Calculated properties

DFT (LDA) gives Mg1 S1 Se1 Zn1 (P3m1, No. 156) (keeping the CdZnSSe lattice) an average electron effective mass of 0.15 m_e.